Simulation summary

Compound	System	Theory	Remark	Result
wurtzite-type AlN with boron substituted on 20.8% of the cation sites	stress-free, one quasi-random Al38B10N48 cell, uniform polarization reversal through the layered hexagonal structure	GGA-PBEsol	the same calculation in r2SCAN+rVV10 missed its lab check; real films switch at far lower fields	intrinsic coercive field from the path's steepest slope (forward) 35.1 MV/cm; intrinsic coercive field from the path's steepest slope (backward) 34.5 MV/cm
ZnTe	Mo in an interstitial position	r²SCAN+rVV10	the spin is unsure; a lower state may be missing	unpaired electrons (charge +3) 3; unpaired electrons (charge +1) 1; unpaired electrons (charge 0) 0.0; local moment on the Mo atom (charge +3, in its PAW sphere) 2.45 μB; local moment on the Mo atom (charge +1, in its PAW sphere) 0.82 μB
amorphous In-Ga-Zn oxide (In:Ga:Zn = 1:2:1)	O atom (of those within 4 Å) whose 1s level changes most at an O vacancy holding two H (charge 0)	r²SCAN ΔSCF	not checked against measurements; a learned potential made the glass; some sites include a lasting rearrangement of the glass	core-level O 1s binding-energy shift (relative to its element's mean in the defect-free film, mean over 4 sites) -0.51 eV; core-level O 1s binding-energy shift (relative to its element's mean in the defect-free film, lowest of 4 sites) -0.78 eV; core-level O 1s binding-energy shift (relative to its element's mean in the defect-free film, highest of 4 sites) -0.03 eV; scatter (1σ) of the core-level O 1s binding-energy shift (over 4 sites) 0.35 eV
reaction GeF2(OH)2(g) + e⁻ → GeF2(OH)⁻(g) + OH(g)	-	ωB97M-V//ωB97X-D3(BJ)	not checked against measurements	thermochemical threshold energy at 0 K 1.00 eV